* cleavage of AlI₃* into AlI₂* + I* on an Al₃Ta(110) slab terminated by Al and pre-covered by 8.6 CH₃O per nm², surface cell area 1.4 nm²: rev-vdW-DF2 (remark: this method missed its lab check on clean surfaces' barriers; an adsorbed state may be short-lived; the layer has a lower arrangement that the search missed; the surface itself rearranges; only an estimate, as no saddle converged) E_a from the adsorbed reactant 0.85 eV
* dissociation of SiHBr* into SiBr* and H* on the Si-terminated HfSi(210) surface (lattice parameters b < c < a): RPBE//rev-vdW-DF2 E_a from the adsorbed reactant 0.41 eV